First-principles data

With rSCAN, we obtain for aluminium nitride (space group #225) a total energy per atom referenced to the wurtzite (B4) structure of 176.7 meV atom⁻¹.
Calculations on rock-salt gallium mononitride (space group #225) with DFT (PBEsol) (remark: doubtful: it includes the strain energy of another functional's geometry) yield a total energy per atom referenced to the wurtzite (B4) structure of 436.0 meV atom⁻¹.
With PBE+D3(BJ), we obtain for CdS (space group P63/mmc) a total energy per atom referenced to the wurtzite (B4) structure of 99.21 meV atom⁻¹.